Calculated properties

Ba8BiCr7F40 (P1) by r2SCAN+U → bulk modulus B 49 GPa
MoRu7 (#187) by r²SCAN → bulk modulus B 329 GPa
Y2NiZn (#11) by r²SCAN → bulk modulus B 67 GPa
RuTa11N12 (#155) by r²SCAN → bulk modulus B 349 GPa
Pd5AlTe (#123) by r²SCAN → bulk modulus B 142 GPa
Gd3Ga5O12 (#230) by r²SCAN → bulk modulus B 173 GPa [experimental value: bulk modulus = 172 GPa (garnet, single crystal, 298 K, from single-crystal stiffnesses)]
TaV2W2Si10 (#139) by r²SCAN → bulk modulus B 206 GPa
Sc11Ga20CrO48 (#1) by r²SCAN → bulk modulus B 157 GPa
AgAl7W12O48 (#1) by r²SCAN → bulk modulus B 34 GPa
Sr5GeSb2 (#62) by r2SCAN+rVV10 → bulk modulus B 30 GPa
Y11Mg9Cu4 (#65) by r²SCAN → bulk modulus B 49 GPa
LuFe2BC (Cmcm) by r²SCAN → bulk modulus B 177 GPa